| Compound | Space group | System | Theory | Remark | Distance from the Ar atom to its nearest neighbour, Hf (charge +2) [Å] |
|---|---|---|---|---|---|
| polar orthorhombic hafnia | #29 | Ar$_{i}$ defect | DD-RSH-CAM | the guest may have taken a host atom's site | 2.44 |